| crystal | space group | system | method | result |
|---|---|---|---|---|
| red zinc diphosphide | - | electron transport | HSE06+SOC | Seebeck coefficient at 900 K and a carrier concentration of 1e+18 cm⁻³ -663 μV/K; Seebeck coefficient at 900 K and a carrier concentration of 1e+19 cm⁻³ -465 μV/K; Seebeck coefficient at 900 K and a carrier concentration of 1e+20 cm⁻³ -271 μV/K; Seebeck coefficient at 900 K and a carrier concentration of 1e+21 cm⁻³ -115 μV/K |
| 3R-CuLaO2 | - | valence-band holes | HSE06+SOC | Seebeck coefficient at 900 K and a carrier concentration of 1e+18 cm⁻³ 877 μV/K; Seebeck coefficient at 900 K and a carrier concentration of 1e+19 cm⁻³ 678 μV/K; Seebeck coefficient at 900 K and a carrier concentration of 1e+20 cm⁻³ 480 μV/K; Seebeck coefficient at 900 K and a carrier concentration of 1e+21 cm⁻³ 282 μV/K |
| InBaGeF | P4/nmm, no. 129 | electron transport | HSE06+SOC | Seebeck coefficient at 900 K and a carrier concentration of 1e+21 cm⁻³ -2 μV/K |
| CdMg4S5 | P3m1, no. 156 | valence-band holes | r²SCAN+SOC | Seebeck coefficient at 900 K and a carrier concentration of 1e+18 cm⁻³ 633 μV/K; Seebeck coefficient at 900 K and a carrier concentration of 1e+19 cm⁻³ 435 μV/K; Seebeck coefficient at 900 K and a carrier concentration of 1e+20 cm⁻³ 241 μV/K; Seebeck coefficient at 900 K and a carrier concentration of 1e+21 cm⁻³ 82 μV/K |